Simulation summary

solid Ga(C6H14PSe2)3 (C6H14PSe2 has SMILES CC(C)P(=[Se])([Se-])C(C)C), molecular crystal, space group P21/c, 4 formula units per primitive cell by r2SCAN-D4//rev-vdW-DF2 (remark: the same calculation in rev-vdW-DF2 missed its lab check on differences between like compounds; the molecule's bonding changes as it leaves the crystal) -> static sublimation energy (no vibrations) 183.0 kJ/mol, sublimation enthalpy at 298 K (estimated as the static energy minus 2RT) 178.0 kJ/mol, D4 dispersion part of the static sublimation energy 121.7 kJ/mol
solid-to-gas conversion of 1/4 W₄Cl₁₆S₄ into WCl₄S, molecular crystal, space group P21/c, Z = 2 in the primitive cell by r2SCAN+rVV10//rev-vdW-DF2 (remark: the same calculation in rev-vdW-DF2 missed its lab check on differences between like compounds) -> static sublimation energy (no vibrations) 86.1 kJ/mol, sublimation enthalpy at 298 K 81.2 kJ/mol
solid Rh(cod)(C5H5), molecular crystal, space group P21/c, 4 formula units per primitive cell, hypothetical packing copied from the Co analogue by rev-vdW-DF2 (remark: this method missed its lab check on differences between like compounds; this functional's sublimation energies depend on the pseudopotentials) -> static sublimation energy (no vibrations) 103.5 kJ/mol, sublimation enthalpy at 298 K 98.0 kJ/mol, energy to separate the crystal into unrelaxed molecules 104.6 kJ/mol, energy change of a free molecule on relaxing from its shape in the crystal -1.1 kJ/mol
solid Ga(py)Br3, molecular crystal, space group P21/c, Z = 4 in the primitive cell by PBE0-D4//rev-vdW-DF2 (remark: the same calculation in rev-vdW-DF2 missed its lab check on differences between like compounds) -> static sublimation energy (no vibrations) 123.4 kJ/mol, sublimation enthalpy at 298 K (estimated as the static energy minus 2RT) 118.4 kJ/mol, D4 dispersion part of the static sublimation energy 98.2 kJ/mol
solid Rh(acac)3, molecular crystal, space group P21/c, 4 formula units per primitive cell, hypothetical packing copied from the Cr analogue by r2SCAN+rVV10//rev-vdW-DF2 (remark: the same calculation in rev-vdW-DF2 missed its lab check on differences between like compounds) -> static sublimation energy (no vibrations) 155.9 kJ/mol, sublimation enthalpy at 298 K 149.2 kJ/mol
phase change MoOF₄ (solid) → MoOF₄ (gas), polymeric chains, space group P21/c, 8 formula units in the primitive cell by PBE0-D4//rev-vdW-DF2 (remark: the same calculation in rev-vdW-DF2 missed its lab check on differences between like compounds) -> static sublimation energy (no vibrations) 65.4 kJ/mol, sublimation enthalpy at 298 K 60.7 kJ/mol, D4 dispersion part of the static sublimation energy 41.5 kJ/mol
solid V(NMe2)4, molecular crystal, space group P1̄, Z = 4 in the primitive cell by PBE0-D4//rev-vdW-DF2 (remark: the same calculation in rev-vdW-DF2 missed its lab check on differences between like compounds) -> static sublimation energy (no vibrations) 73.7 kJ/mol, sublimation enthalpy at 298 K 69.5 kJ/mol, D4 dispersion part of the static sublimation energy 85.7 kJ/mol
solid Zn(tmeda)(C8H4F3O2S)2 (C8H4F3O2S has SMILES O=C(C=C([O-])C(F)(F)F)c1cccs1), molecular crystal, space group P21/c, Z = 4 in the primitive cell by rev-vdW-DF2 (remark: this method missed its lab check on differences between like compounds; this functional's sublimation energies depend on the pseudopotentials) -> static sublimation energy (no vibrations) 156.8 kJ/mol, sublimation enthalpy at 298 K 151.5 kJ/mol, energy to separate the crystal into unrelaxed molecules 173.3 kJ/mol, energy change of a free molecule on relaxing from its shape in the crystal -16.5 kJ/mol
solid Sn(C5H11)2Cl2 (C5H11 has SMILES [CH2-]CCCC), molecular crystal, space group P212121, 4 formula units per primitive cell, an ordered model of a disordered crystal by r2SCAN-D4//rev-vdW-DF2 (remark: the same calculation in rev-vdW-DF2 missed its lab check on differences between like compounds) -> static sublimation energy (no vibrations) 110.9 kJ/mol, sublimation enthalpy at 298 K (estimated as the static energy minus 2RT) 106.0 kJ/mol, D4 dispersion part of the static sublimation energy 59.8 kJ/mol
the sublimation Hf2(C5H12N3)6Cl2(s) → Hf2(C5H12N3)6Cl2(g) (C5H12N3 has SMILES CN(C)C(=[N-])N(C)C), molecular crystal, space group P-1, 1 formula unit per primitive cell by rev-vdW-DF2 (remark: this method missed its lab check on differences between like compounds; this functional's sublimation energies depend on the pseudopotentials) -> static sublimation energy (no vibrations) 252.4 kJ/mol, sublimation enthalpy at 298 K (estimated as the static energy minus 2RT) 247.4 kJ/mol, energy to separate the crystal into unrelaxed molecules 264.4 kJ/mol, energy change of a free molecule on relaxing from its shape in the crystal -12.0 kJ/mol
solid Y(C8H17N2)3 (C8H17N2 has SMILES CC[N-]C(C)=NC(C)(C)C), molecular crystal, SG P21/c, 4 f.u./primitive cell, hypothetical packing modeled on the Gd analog by r2SCAN-D4//rev-vdW-DF2 (remark: the same calculation in rev-vdW-DF2 missed its lab check on differences between like compounds) -> static sublimation energy (no vibrations) 135.5 kJ/mol, sublimation enthalpy at 298 K (estimated as the static energy minus 2RT) 130.5 kJ/mol, D4 dispersion part of the static sublimation energy 97.2 kJ/mol
solid Ti(C6H8N)(NMe2)2Cl (C6H8N has SMILES Cc1ccc(C)[n-]1), molecular crystal, space group P21/c, Z = 4 in the primitive cell by r2SCAN+rVV10//rev-vdW-DF2 (remark: the same calculation in rev-vdW-DF2 missed its lab check on differences between like compounds) -> static sublimation energy (no vibrations) 116.3 kJ/mol, sublimation enthalpy at 298 K (estimated as the static energy minus 2RT) 111.3 kJ/mol
solid Ga(C8H20N3)H2 (C8H20N3 has SMILES CN(C)CC[N-]CCN(C)C), molecular crystal, space group Pbcn, 4 formula units per primitive cell by PBE0-D4//rev-vdW-DF2 (remark: the same calculation in rev-vdW-DF2 missed its lab check on differences between like compounds) -> static sublimation energy (no vibrations) 81.2 kJ/mol, sublimation enthalpy at 298 K (estimated as the static energy minus 2RT) 76.2 kJ/mol, D4 dispersion part of the static sublimation energy 80.1 kJ/mol
solid Hf(C9H27Si4)(NMe2)3 (C9H27Si4 has SMILES C[Si](C)(C)[Si-]([Si](C)(C)C)[Si](C)(C)C), molecular crystal, space group R3c, 2 formula units per primitive cell by PBE0-D4//rev-vdW-DF2 (remark: the same calculation in rev-vdW-DF2 missed its lab check on differences between like compounds) -> static sublimation energy (no vibrations) 113.7 kJ/mol, sublimation enthalpy at 298 K 110.6 kJ/mol, D4 dispersion part of the static sublimation energy 132.0 kJ/mol
solid C24H54O3Si3 (SMILES CC(C)(C)[Si]1(C(C)(C)C)O[Si](C(C)(C)C)(C(C)(C)C)O[Si](C(C)(C)C)(C(C)(C)C)O1), molecular crystal, space group R-3c, 2 formula units per primitive cell by r2SCAN+rVV10//rev-vdW-DF2 (remark: the same calculation in rev-vdW-DF2 missed its lab check on differences between like compounds) -> static sublimation energy (no vibrations) 158.5 kJ/mol, sublimation enthalpy at 298 K (estimated as the static energy minus 2RT) 153.5 kJ/mol
the sublimation 1/2 Al2(C7H17N2)2H4(s) → AlC7H19N2(g) (C7H17N2 has SMILES CN(C)CC(C)(C)C[NH-]), molecular crystal, space group P21/c, 2 formula units per primitive cell, hypothetical packing copied from the Ga analogue by rev-vdW-DF2 (remark: this method missed its lab check on differences between like compounds; this functional's sublimation energies depend on the pseudopotentials) -> static sublimation energy (no vibrations) 121.1 kJ/mol, sublimation enthalpy at 298 K (estimated as the static energy minus 2RT) 116.1 kJ/mol
solid In(C10H18NO2)2Cl (C10H18NO2 has SMILES CCOCCCN=C(C)C=C(C)[O-]), molecular crystal, SG P21/c, 4 f.u./primitive cell, hypothetical packing modeled on the Ga analog by r2SCAN-D4//rev-vdW-DF2 (remark: the same calculation in rev-vdW-DF2 missed its lab check on differences between like compounds) -> static sublimation energy (no vibrations) 164.7 kJ/mol, sublimation enthalpy at 298 K (estimated as the static energy minus 2RT) 159.7 kJ/mol, D4 dispersion part of the static sublimation energy 104.4 kJ/mol
sublimation Ga2(C8H15N2)2(Et)4(s) → Ga2(C8H15N2)2(Et)4(g) (C8H15N2 has SMILES CCC(C)N=C1CCC[N-]1), molecular crystal, SG P21/c, 2 f.u./primitive cell, hypothetical packing modeled on the Al analog by PBE0-D4//rev-vdW-DF2 (remark: the same calculation in rev-vdW-DF2 missed its lab check on differences between like compounds) -> static sublimation energy (no vibrations) 138.3 kJ/mol, sublimation enthalpy at 298 K 135.5 kJ/mol, D4 dispersion part of the static sublimation energy 160.9 kJ/mol
solid Co(C14H24N2)(C5H5) (C14H24N2 has SMILES C(C=NC1CCCCC1)=NC1CCCCC1), molecular crystal, space group P1̄, Z = 2 in the primitive cell by rev-vdW-DF2 (remark: this method missed its lab check on differences between like compounds; this functional's sublimation energies depend on the pseudopotentials) -> static sublimation energy (no vibrations) 138.6 kJ/mol, sublimation enthalpy at 298 K 134.6 kJ/mol, energy to separate the crystal into unrelaxed molecules 140.4 kJ/mol, energy change of a free molecule on relaxing from its shape in the crystal -1.8 kJ/mol
solid Ga2(C4H10N2O2)(Me)4 (C4H10N2O2 has SMILES CN([O-])CCN(C)[O-]), molecular crystal, space group Pbcn, 4 formula units per primitive cell by r2SCAN+rVV10//rev-vdW-DF2 (remark: the same calculation in rev-vdW-DF2 missed its lab check on differences between like compounds) -> static sublimation energy (no vibrations) 110.8 kJ/mol, sublimation enthalpy at 298 K (estimated as the static energy minus 2RT) 105.8 kJ/mol
sublimation 1/2 Ga2(C7H8NO)2(Me)4(s) → GaC9H14NO(g) (C7H8NO has SMILES CC([O-])c1ccccn1), molecular crystal, space group P2/c, Z = 2 in the primitive cell by r2SCAN-D4//rev-vdW-DF2 (remark: the same calculation in rev-vdW-DF2 missed its lab check on differences between like compounds) -> static sublimation energy (no vibrations) 120.4 kJ/mol, sublimation enthalpy at 298 K (estimated as the static energy minus 2RT) 115.4 kJ/mol
solid Pd(C8H8F6NO2)2 (C8H8F6NO2 has SMILES COCCN=C(C=C([O-])C(F)(F)F)C(F)(F)F), molecular crystal in P1̄ with Z = 2 in the primitive cell, ordered approximant of a disordered structure by r2SCAN+rVV10//rev-vdW-DF2 (remark: the same calculation in rev-vdW-DF2 missed its lab check on differences between like compounds) -> static sublimation energy (no vibrations) 165.2 kJ/mol, sublimation enthalpy at 298 K (estimated as the static energy minus 2RT) 160.3 kJ/mol
sublimation In2(C5H9O2)2(Et)4(s) → In2(C5H9O2)2(Et)4(g) (C5H9O2 has SMILES [O-]CC1CCCO1), molecular crystal, SG P21/c, 4 f.u./primitive cell, hypothetical packing modeled on the Al analog by r2SCAN-D4//rev-vdW-DF2 (remark: the same calculation in rev-vdW-DF2 missed its lab check on differences between like compounds) -> static sublimation energy (no vibrations) 118.0 kJ/mol, sublimation enthalpy at 298 K (estimated as the static energy minus 2RT) 113.1 kJ/mol, D4 dispersion part of the static sublimation energy 80.5 kJ/mol
solid Fe(tmeda)(hfac)2, molecular crystal, space group P21/c, Z = 4 in the primitive cell by r2SCAN-D4//rev-vdW-DF2 (remark: the same calculation in rev-vdW-DF2 missed its lab check on differences between like compounds) -> static sublimation energy (no vibrations) 124.4 kJ/mol, sublimation enthalpy at 298 K (estimated as the static energy minus 2RT) 119.5 kJ/mol, D4 dispersion part of the static sublimation energy 75.0 kJ/mol